DFT results

When AgAlCo2 (P-6m2, hexagonal) is calculated with GGA-PBE, the mean magnitude of the group velocity on the Fermi surface is 2.162 10⁵ m/s, the spin polarization around the Fermi energy is -52.85 %, the maximum spin magnetic moment on a single atom is 1.112 μ_B, the directionally averaged bare plasma frequency is 4.750 eV, the intraband plasma energy for polarisation parallel to the basal plane is 4.746 eV and the ħω_p,c is 4.758 eV.